a-SiO₂ with 4.1 F atoms/nm², etch step (*O)2SiF2 + HF(g) + HF(g) → (*O)SiF3 + *OH + HF(g) (HF breaking the Si-O back bond, with a second HF as the proton's relay), central Si with r(Si–F) = 1.56, 1.58 Å and r(Si–O) = 1.60, 1.61 Å before reaction, scissile bond 1.61 Å, A_cell = 1.45 nm² by r2SCAN+rVV10 (remark: one patch of a glass that a learned potential made; one site of one small amorphous model; the surface is metastable, as it has a lower form) => length of the new Si-F bond in the product 1.57 Å, length of the new O-H bond in the product 0.96 Å
Si(111) with every top Si atom bearing a single H, etch step (*Si)SiF3 + F2(g) → *SiF + SiF4(g) (F2 breaking the last Si-Si back bond), simulation cell with a 1.15 nm² cross-section parallel to the surface by r2SCAN+rVV10 => length of the new Si-F bond in the product 1.62 Å
β-Si3N4(0001) with 6.0 F and 6.0 NH per nm², etch step (*N)2(*NH)SiF + HF(g) + NH3(g) → (*N)2SiF2···*NH2 + NH3(g) (HF adding across the Si-N back bond (to *NH), with NH3 as the proton's relay), 1.50 nm² cell by r2SCAN+rVV10 => length of the new Si-F bond in the product 1.66 Å, length of the new N-H bond in the product 1.02 Å